Simulation summary

compound, case, theory, remark, result
F-terminated Si(110) (one F per surface Si atom), "etch step (*Si)SiF3 + HF(g) → *SiH + SiF4(g) (HF breaking the last Si-Si back bond; once the site has reacted with 2 F2), 1.25 nm² surface cell", r²SCAN+rVV10, -, Si-F distance at the transition state (a bond that the reaction forms) 1.90 Å; Si-H distance at the transition state (a bond that the reaction forms) 1.95 Å; scissile F–H bond length in the transition structure 1.06 angstrom; scissile Si–Si bond length in the transition-state geometry 2.64 angstrom; TS imaginary frequency (lower bound) 523 cm^-1
α-quartz SiO2(0001) with 9.7 geminal silanols per nm², "etch step (*O)2SiF(OH) + HF(g) + H2O(g) → (*O)SiF2(OH) + *OH + H2O(g) (HF breaking the Si-O back bond, with H2O as the proton's relay), 1.44 nm² cell", r²SCAN+rVV10, the saddle covers only a later part of the step, "Si-F separation at the saddle point (bond formed in the reaction) 1.68 angstrom; O-H distance at the transition state (a bond that the reaction forms, shorter of two) 0.96 Å; O-H distance at the transition state (a bond that the reaction forms, longer of two) 1.00 Å; F-H separation at the saddle point (bond broken in the reaction) 2.61 angstrom; O-H separation at the saddle point (bond broken in the reaction) 1.69 angstrom; Si-O separation at the saddle point (bond broken in the reaction) 2.00 angstrom"